Crystal & Space group & Method & Energy of formation [eV per atom] \\
\hline
CuPt-ordered In$_{0.5}$Ga$_{0.5}$Sb & No. 160 & HSEsol & -0.19 \\